{"compound": "trigonal AlSiCN", "space_group": "P3m1, trigonal", "method": "GGA-PBEsol", "C44 [GPa]": 114.0, "Poisson's ratio (Voigt–Reuss–Hill average)": 0.223, "longitudinal acoustic velocity (polycrystalline average) [km/s]": 11.13, "transverse elastic wave velocity in the polycrystal [km/s]": 6.650, "Debye temperature ΘD from the average sound velocity [K]": 1003}